Computed values

Calculations on triclinic ordered NiBr₀.₅Cl₁.₅ (P1̄, triclinic) (P-1 order with 50% unlike pairs) with MS1 (remark: doubtful: it includes the strain energy of another functional's geometry) yield an energy relative to the P1 ordering with 50% unlike pairs of -1.614 meV/atom.
With HSE06 hybrid DFT, we obtain for monoclinic ZnGa₂SeTe₃ (C2, monoclinic) an energy relative to the P1 ordering with 50% unlike pairs of -1.033 meV/atom.
With DFT-LDA, we obtain for rhombohedral Cu₃AgAl₃ (R3, rhombohedral) (remark: doubtful: it includes the strain energy of another functional's geometry) an energy relative to the P1 ordering with 50% unlike pairs of 11.00 meV/atom.